Relaxed structures from a DFT study of Pt(CH3)F5 adsorbed on Pt(111)

They can include metastable forms and reference structures, such as a clean host or a free molecule. Learned potentials proposed many of the starting structures, and made any amorphous part.

A slab (CF5H3Pt77), relaxed in rev-vdW-DF2 with the first 38 atoms held:
86
Lattice="12.1874 0 0 -6.0937 10.5546 0 0 0 25" pbc="T T F"
Pt 0 0 6
Pt 4.811 0.555 6
Pt 9.622 1.111 6
Pt 2.245 1.667 6
Pt 7.056 2.222 6
Pt -0.321 2.777 6
Pt 4.49 3.333 6
Pt 9.301 3.889 6
Pt 1.924 4.444 6
Pt 6.735 5 6
Pt -0.641 5.555 6
Pt 4.169 6.111 6
Pt -3.207 6.666 6
Pt 1.604 7.222 6
Pt 6.414 7.777 6
Pt -0.962 8.333 6
Pt 3.849 8.888 6
Pt -3.528 9.444 6
Pt 1.283 9.999 6
Pt 3.207 0.37 8.283
Pt 8.018 0.926 8.283
Pt 0.641 1.481 8.283
Pt 5.452 2.037 8.283
Pt 10.263 2.592 8.283
Pt 2.886 3.148 8.283
Pt 7.697 3.703 8.283
Pt 0.321 4.259 8.283
Pt 5.132 4.814 8.283
Pt -2.245 5.37 8.283
Pt 2.566 5.925 8.283
Pt 7.377 6.481 8.283
Pt 0 7.036 8.283
Pt 4.811 7.592 8.283
Pt -2.566 8.147 8.283
Pt 2.245 8.703 8.283
Pt -5.132 9.258 8.283
Pt -0.321 9.814 8.283
Pt 4.49 10.369 8.283
Pt 1.611 0.184 10.531
Pt 3.856 1.847 10.539
Pt 1.292 2.958 10.529
Pt 3.535 4.626 10.532
Pt 0.966 5.729 10.534
Pt 5.77 6.296 10.528
Pt -1.603 6.845 10.54
Pt 3.205 7.4 10.532
Pt -4.173 7.96 10.533
Pt 0.642 8.506 10.529
Pt 5.452 9.071 10.538
Pt -1.92 9.62 10.534
Pt 6.424 0.745 10.556
Pt 11.221 1.292 10.556
Pt 8.665 2.402 10.588
Pt 6.104 3.507 10.551
Pt -1.291 4.068 10.558
Pt 8.344 5.176 10.55
Pt 2.893 10.187 10.556
Pt 4.792 0.541 12.827
Pt 2.256 1.664 12.837
Pt -0.272 2.785 12.812
Pt 4.466 3.344 12.827
Pt 1.935 4.447 12.836
Pt 6.718 5.032 12.81
Pt -0.608 5.577 12.828
Pt 4.173 6.106 12.836
Pt -3.199 6.702 12.826
Pt 1.615 7.214 12.835
Pt 6.425 7.778 12.836
Pt -0.959 8.336 12.836
Pt 3.862 8.846 12.822
Pt -3.52 9.446 12.834
Pt 1.274 9.958 12.813
Pt -6.052 10.536 12.82
Pt 9.658 1.069 12.855
Pt 7.017 2.217 12.858
Pt 9.323 3.936 12.855
F 9.701 1.019 14.896
F 6.958 2.284 15.022
F 9.272 4.008 15.02
Pt 8.597 2.501 16.172
H 7.076 4.513 16.629
F 7.962 1.068 17.257
F 10.153 2.701 17.254
C 7.6 3.839 17.32
H 6.91 3.259 17.941
H 8.358 4.359 17.916

A slab (CF5H3Pt77), relaxed in rev-vdW-DF2 with the first 38 atoms held:
86
Lattice="12.1874 0 0 -6.0937 10.5546 0 0 0 25" pbc="T T F"
Pt 0 0 6
Pt 4.811 0.555 6
Pt 9.622 1.111 6
Pt 2.245 1.667 6
Pt 7.056 2.222 6
Pt -0.321 2.777 6
Pt 4.49 3.333 6
Pt 9.301 3.889 6
Pt 1.924 4.444 6
Pt 6.735 5 6
Pt -0.641 5.555 6
Pt 4.169 6.111 6
Pt -3.207 6.666 6
Pt 1.604 7.222 6
Pt 6.414 7.777 6
Pt -0.962 8.333 6
Pt 3.849 8.888 6
Pt -3.528 9.444 6
Pt 1.283 9.999 6
Pt 3.207 0.37 8.283
Pt 8.018 0.926 8.283
Pt 0.641 1.481 8.283
Pt 5.452 2.037 8.283
Pt 10.263 2.592 8.283
Pt 2.886 3.148 8.283
Pt 7.697 3.703 8.283
Pt 0.321 4.259 8.283
Pt 5.132 4.814 8.283
Pt -2.245 5.37 8.283
Pt 2.566 5.925 8.283
Pt 7.377 6.481 8.283
Pt 0 7.036 8.283
Pt 4.811 7.592 8.283
Pt -2.566 8.147 8.283
Pt 2.245 8.703 8.283
Pt -5.132 9.258 8.283
Pt -0.321 9.814 8.283
Pt 4.49 10.369 8.283
Pt 1.6 0.18 10.55
Pt 6.421 0.74 10.531
Pt 3.854 1.843 10.533
Pt 8.658 2.407 10.529
Pt 1.283 2.956 10.54
Pt 6.092 3.516 10.534
Pt -1.286 4.07 10.533
Pt 3.529 4.619 10.529
Pt 8.338 5.182 10.539
Pt 0.964 5.73 10.532
Pt -1.599 6.85 10.532
Pt 0.647 8.513 10.537
Pt -1.913 9.625 10.527
Pt 11.234 1.283 10.558
Pt 5.78 6.302 10.557
Pt 3.214 7.408 10.555
Pt -4.174 7.959 10.551
Pt 5.454 9.069 10.589
Pt 2.896 10.174 10.557
Pt 4.819 0.561 12.835
Pt 9.603 1.148 12.815
Pt 2.277 1.69 12.824
Pt 7.057 2.222 12.835
Pt -0.315 2.814 12.83
Pt 4.501 3.328 12.835
Pt 9.309 3.892 12.837
Pt 1.927 4.446 12.836
Pt 6.748 4.966 12.829
Pt -0.638 5.559 12.834
Pt 4.162 6.069 12.813
Pt -3.173 6.649 12.825
Pt 1.579 7.203 12.82
Pt -0.955 8.331 12.837
Pt -3.482 9.45 12.808
Pt 1.253 10.015 12.823
Pt 0.023 0.047 12.855
Pt 6.451 7.74 12.858
Pt 3.807 8.881 12.855
F 3.743 8.876 14.896
F 0.125 0.052 15.019
F 6.54 7.739 15.022
Pt 5.58 9.085 16.171
H -4.093 9.285 16.631
F 4.968 7.643 17.258
C -4.949 9.275 17.318
F 4.663 10.359 17.253
H -5.057 10.217 17.865
H 7.251 8.407 17.986
